| Crystal | Space group | Theory | Computed smallest valence-to-conduction band gap at the same k-point [eV] |
|---|---|---|---|
| trigonal ordered In0.5Al0.5P0.5As0.5 | P3m1 | WC | 1.141 |